With r²SCAN, we obtain for Co₂PdPt [Cmmm] an unscreened Drude plasma energy of 6.47 eV, a smallest principal value of unscreened ħω_p of 6.13 eV, an energy of the lowest-lying plasmon of 22.87 eV, a LSPR quality factor −ε′/ε″ (λ = 633 nm) of 0.39, a solar-weighted absorptance of an optically thick sample of 31 % and a visible transmittance T_vis at a film thickness of 10 nm of 17 %.
Calculations on Mg2Ir [I4/mcm] with r²SCAN yield an average Bader charge of Mg of 1.51 e and an average Bader charge of Ir of -3.02 e.
Calculations on Mg6HfO8 [Fm-3m] with HSE06 yield a computed smallest direct gap of 6.23 eV, a computed Eg (with SOC) of 6.14 eV and a computed min. direct gap (incl. SOC) of 6.17 eV.
With r2SCAN+rVV10, we obtain for Ba₂Al₂S₅ [C2/c] an average Bader charge of Ba of 1.53 e, an average Bader charge of Al of 2.35 e and an average Bader charge of S of -1.55 e.
With r²SCAN, we obtain for Sr2Cu4AuSb3 [P-4m2] a Drude plasma energy ħΩ_p of 3.77 eV, an rms band velocity at the Fermi level of 6.80 ×10⁵ m/s, a ρλ of 26.0 ×10⁻¹⁶ Ω m², a minimum plasma energy ħω_p of 2.12 eV, a Drude plasma energy (maximum over directions) of 4.37 eV and a ρλ product along the best axis of 20.2 ×10⁻¹⁶ Ω m².
With HSE06, we obtain for CeAgTeSe [R3̄m] a computed bandgap of 2.2 eV.
Calculations on BaPt₄Ge₄ [I4/m] with r²SCAN yield an average Bader charge of Ba of 1.42 e, an average Bader charge of Pt of -0.90 e and an average Bader charge of Ge of 0.55 e.
Calculations on Na₂CoCl₄ [Pnma] with r2SCAN+U (remark: Some of its fitted couplings may be false, so none of these values can be relied on) yield a Neel temperature of 1.6 K, a mean-field ordering temperature of 2.3 K, a Weiss temperature of 0.51 K, an energy span of the magnon dispersion of 0.62 meV, a maximum spin wave speed c_max of 0.19 km s⁻¹ and a lowest magnon velocity of 0.08 km s⁻¹.